First-principles data

With transition-state theory on rev-vdW-DF2//r2SCAN+rVV10, we obtain for the reaction O-H* + SiMe2(nOct)(NMe2) → O-SiMe2(nOct)* + HNMe2 (SiMe2(nOct)(NMe2) = (dimethylamino)dimethyl(octyl)silane) on a-HfO2 with an OH site density of 6.7 sites/nm² (lateral cell area 2.39 nm², under 10 Pa of gas) (remark: this method missed its lab check on sticking probabilities; a lower path may exist; includes a rearrangement of the surface; one patch of a glass that a learned potential made) a log10(net TOF / s⁻¹) at 150 °C, without competing reactions of -7.9, a log10(net TOF / s⁻¹) at 250 °C, without competing reactions of -6.3, a log10(net TOF / s⁻¹) at 350 °C, without competing reactions of -6.3 and a log10(net TOF / s⁻¹) at 450 °C, without competing reactions of -6.3.
Calculations on the reaction [C2H3O2]* + Mo(MeCp)(CO)2(NO) → [C2H3O2]Mo(MeCp)(CO)(NO)* + CO (Mo(MeCp)(CO)2(NO) = dicarbonyl(methylcyclopentadienyl)(nitrosyl)molybdenum) at a full inhibitor layer of acetic acid (bound by AcOH + OH* → C2H3O2* + H2O; 3.4 per nm²) on a-SiO2 with an OH site density of 4.1 sites/nm² (lateral cell area 1.45 nm², under 10 Pa of gas) with transition-state theory on optB88-vdW//r2SCAN+rVV10 (remark: not checked against measurements; from a constrained structure, not a true saddle; one patch of a glass that a learned potential made; the slab has a lower form; with estimated vibrations) yield a log10(net TOF / s⁻¹) at 150 °C, without competing reactions of -8.9, a log10(net TOF / s⁻¹) at 250 °C, without competing reactions of -7.4 and a log10(net TOF / s⁻¹) at 350 °C, without competing reactions of -6.4.
Calculations on the reaction [C3H4F3S]* + Hf(NMe2)4 → NMe2* + [C3H4F3S]Hf(NMe2)3 (Hf(NMe2)4 = tetrakis(dimethylamido)hafnium) at a full inhibitor layer of CF3C2H4SH (bound by CF3C2H4SH → C3H4SF3* + ½ H2; 6.1 per nm²), less one molecule per cell, on W (110), bare (lateral cell area 1.48 nm², under 10 Pa of gas) with transition-state theory on optB88-vdW//r2SCAN+rVV10 (remark: not checked against measurements; an inhibitor lifts off the surface, over an unknown barrier; from a constrained structure, not a true saddle; the final products' energy is unknown; the reference layer relaxed to a lower form; with estimated vibrations) yield a log10(net TOF / s⁻¹) at 150 °C, without competing reactions of -79.5, a log10(net TOF / s⁻¹) at 250 °C, without competing reactions of -65.6 and a log10(net TOF / s⁻¹) at 350 °C, without competing reactions of -56.1.